DD-PBE0 on HSE06 geometries run on zinc-blende GaAs (space group F4̄3m), palladium replacing gallium, charge -1, spin 1, about C3v symmetry, nucleus: As with 4 Ga at 2.45 to 2.47 Å, 6.18 Å from the atom with the most spin, mean of 6 alike (remark: the ground state is unsure; sensitive to the k-mesh; the isotropic part lacks core polarization) finished: isotropic ⁷⁵As hyperfine coupling a = 19.4 MHz, axial ⁷⁵As hyperfine coupling b (A∥ = a + 2b) = 6.37 MHz